DFT results

Calculations on germanium on the gallium site complexed with lithium on the gallium site in gallium(III) nitride (charge +1, spin 1, about C1 symmetry, nucleus: Ga with 4 N at 1.93 to 1.95 Å, 1.95 Å from the atom with the most spin) with PBEsol on HSE06 geometries yield a ⁶⁹Ga quadrupole coupling constant of 11.0 MHz and a local spin population from Voronoi analysis of -0.001 electrons. With r2SCAN on HSE06 geometries, we obtain for fluorine on the oxygen site complexed with lithium on the gallium site in β-gallia in C2/m, No. 12 (charge +1, spin 1, on the Ga site with 4 O at a mean 1.84 Å and the O site with 3 Ga at a mean 1.91 Å, about Cs symmetry, nucleus: Ga with 4 O at 1.83 to 1.86 Å, 3.31 Å from the atom with the most spin, mean of 2 alike) a ⁶⁹Ga quadrupole coupling constant of 17.1 MHz and a local spin population from Voronoi analysis of -0.002 electrons.